DFT results

PET-MAD-S 1.6 (machine-learned potential) predicts that molybdenum substituting for palladium (Mo_Pd) in HfPd2Te6 (P-3m1) (1 in 8) (remark: doubtful: it includes the strain energy of another functional's geometry) has a substitution energy of 1.08 eV.

r2SCAN gives a neutral Pd vacancy (site 7 of 7) in Pt3Pd13 (Amm2) (32-atom cell) a mean outward shift of the defect site's first shell of neighbours of -0.058 Å and a largest shift of a host atom of 0.074 Å.

PET-OMat-S+D3(BJ) (machine-learned potential) predicts that AgZnPS4 (I-4) has a lowest optical phonon at the zone centre (negative if imaginary) of 53.77 cm⁻¹.

HSE06+D3 gives a nanosheet of NiO2 (P6_3mc) (4 layers) a computed band gap of 2.76 eV.